DFT results

When HCOOH(ads) → HCOO(ads) + H(ads) on acetylacetonate-covered Ir(111) (3.1 ligands/nm²) (1.61 nm² cell, acac: acetylacetonate) is calculated with harmonic transition-state theory on RPBE//rev-vdW-DF2 (remark: the layer has a lower arrangement that the search missed; counts from the reactant's rearranged layer; the top may be too high, as its layer is in a higher form than the reactant's; the search may have missed a lower arrangement of the layer; any barrier to entering the layer is left out), the log10 of the reaction probability per collision from the gas (300 °C, if the layer doesn't block it) is -18.5. When the reaction Ru(cymene)(chd)* → Ru(cymene)* + chd* on Ru(0001) precovered with 3.8 NH per nm² (1.59 nm² cell, chd: 1,3-cyclohexadiene, cymene: p-cymene) is calculated with harmonic transition-state theory on RPBE//rev-vdW-DF2 (remark: the path may rise further; any barrier to entering the layer is left out; only an estimate, as no saddle converged; may be too fast, as any rise to the separated fragments isn't counted), the log10 of the reaction probability per collision from the gas (300 °C, if the layer doesn't block it) is -28.4. When the reaction MoCp2Cl2* → MoCpCl2* + (Cp)* on Mo(110) precovered with 5.7 CH3 per nm² (surface cell area 1.75 nm²) is calculated with harmonic transition-state theory on optB88-vdW//rev-vdW-DF2 (remark: the same calculation in rev-vdW-DF2 missed its lab check on clean surfaces' barriers; any barrier to entering the layer is left out; no saddle, and the path may rise further; may be too fast, as any rise to the separated fragments isn't counted), the log10 of the reaction probability per collision from the gas (300 °C, if the layer doesn't block it) is 0.0.